Computed values

Calculations on Ga2Al3Sb5 (R3m) with LDA yield an electron effective mass of 0.05 electron masses.
Calculations on InBAsSb (Pmm2) with PBEsol yield a density of states within about 0.2 eV of the Fermi level of 0.486 states/eV per atom and a mean Fermi velocity of 6.643 10⁵ m/s.